Computed values

Formula  Space group  expt.  Functional  Result
La2SiO5  P21/c  optical gap = 4.94 eV (undoped, indirect-allowed Tauc plot, diffuse reflectance)  HSE06  calculated band gap 6.23 eV
orthorhombic Bi2 S1 Se2  Pnma, orthorhombic  -  DD-RSH-CAM with spin-orbit coupling  calculated excess of the least direct gap over the band gap by DD-RSH-CAM 0.04 eV